Computed values

Ba2Y2O5 (P4/mmm) was studied in DFT (r2SCAN), where its VB1–VB2 splitting equals 0.05 eV. Within DFT (r2SCAN), NaLi2CoH6 (P-3m1) is found to have a VB1–VB2 splitting of 0.00 eV. Within DFT (r2SCAN), Ba2PdPoO6 (Fm-3m) is found to have a VB1–VB2 splitting of 1.17 eV. Within r²SCAN+rVV10, K4BiF (Cmcm) is found to have a VB1–VB2 splitting of 0.02 eV. Ra2CaPoO6 (Fm-3m) was studied in DFT (r2SCAN), where its VB1–VB2 splitting equals 0.00 eV. K3Nd2SbTe6 (C2/m) was studied in r²SCAN+rVV10, where its VB1–VB2 splitting equals 0.07 eV. CsNdNb2O7 (P4/mmm) was studied in DFT (r2SCAN), where its VB1–VB2 splitting equals 0.00 eV. Ag3InHfTe4 (P-43m) was studied in r²SCAN+rVV10, where its VB1–VB2 splitting equals 0.16 eV.